{"compound": "ZrSi5N8", "space_group": "I-4, no. 82", "method": "PET-OMAD-S (machine-learned potential)", "lowest optical phonon at the zone centre (negative if imaginary) [cm⁻¹]": 69.83}
{"compound": "In3P2As", "space_group": "I-4m2, no. 119", "system": "(100) biaxial strain, ε = -1.6%", "method": "GFN1-xTB (tight binding)", "volume [Å³/atom]": 26.6}